Computed values

crystal  symmetry  case  functional  remark  result  experiment
Ti₂MoAl  Fm3̄m, cubic  neutral aluminum monovacancy, 32 atoms per supercell  PBEsol  -  mean outward relaxation of the nearest neighbours around the defect -0.129 Å; max. displacement of host atoms 0.129 Å  -
monoclinic Ga₂O₃  -  -  HSE06@PBE  -  calculated smallest direct gap 4.291 eV  smallest direct gap = 4.9 eV (β, ARPES)
C  R-3m  sheet, 1 layer  r2SCAN+rVV10  -  cleaving energy 0.3 J/m2  -
Ti₂SiGe(100)  Pmn2₁, orthorhombic  3.7 Å thick film  rSCAN  -  calculated bandgap 0.0 eV  -
HfTiO₄  I4̄m2, tetragonal  gallium on the titanium site, (001)-oriented, in-plane biaxial strain of -1.6%, 1 of 5 sites doped  PBEsol  -  total magnetization of the cell 1 μB; highest spin magnetic moment among all atomic sites 0.083 μB  -
HfNbN₂(112̄0)  P6̄m2, hexagonal  9.1 Å thick film  PBE  -  workfunction 4.0 eV  -
Ti₄CN(100)  I4̄m2, tetragonal  6.2 Å thick film  LDA  -  workfunction 3.6 eV  -
InLiO(110)  P4/mmm, tetragonal  10.4 Å thick film  LDA  -  workfunction 4.2 eV  -
Mg2SnSiN4  I-4  C substituting for N, 1 in 20  BLYP  -  total magnetization of the cell 1 μB; highest spin magnetic moment among all atomic sites 0.547 μB  -
Sc₃InAlN₅  I4mm, tetragonal  -  PBE  doubtful: it includes the strain energy of another functional's geometry  formation energy from the elements -1.3 eV atom⁻¹  -
Ge₂SbGaTe₅  P3m1, trigonal  neutral antimony monovacancy, 36 atoms per supercell  rev-vdW-DF2  -  mean outward relaxation of the nearest neighbours around the defect -0.044 Å; max. displacement of host atoms 0.262 Å  -
AgAuF4  Fmmm  Pb substituting for Ag, 1 in 4  LDA  doubtful  substitution energy E_sub -3.2 eV  -
In₄GaAs₅(100)  Imm2, orthorhombic  4.3 Å thick film  PBE  -  average nearest-neighbor distance 2.555 Å; slab thickness between the outermost nuclei 2.843 Å; min. internuclear distance 2.433 Å  -
Mg₃Zn₂O₅  C2/m, monoclinic  -  PBEsol  -  G_Hill 99.28 GPa; modulus of elasticity (Hill average) 249.4 GPa  -
hexagonal-diamond Ge  P63/mmc  under +1.2% of biaxial strain in the (0001) plane  AM05  -  calculated energy gap between occupied and unoccupied states 0.000 eV  -
Ga₃AsSb₂(100)  Imm2, orthorhombic  8.6 Å thick film  PBE  -  average nearest-neighbor distance 2.552 Å; slab thickness between the outermost nuclei 7.118 Å; min. internuclear distance 2.470 Å  -